rhombohedral MgIn<sub>2</sub>Te<sub>4</sub> (magnesium indium telluride) in R-3m, #166 by HSE06 -> calculated minimum direct band gap 0.99 eV, calculated electronic band gap E<sub>g</sub> with SOC included 0.71 eV, calculated direct band gap with SOC 0.71 eV
K5H3Cl2 in C2/m by r2SCAN+rVV10 -> calculated minimum direct band gap 4.16 eV
C33H20 in I-4 by r2SCAN+rVV10 -> calculated minimum direct band gap 3.51 eV
tetragonal ordered Hg<sub>0.5</sub>Cd<sub>0.5</sub>Se in P-4m2, #115 by HSE06 -> calculated minimum direct band gap 0.64 eV, calculated electronic band gap E<sub>g</sub> with SOC included 0.52 eV, calculated direct band gap with SOC 0.52 eV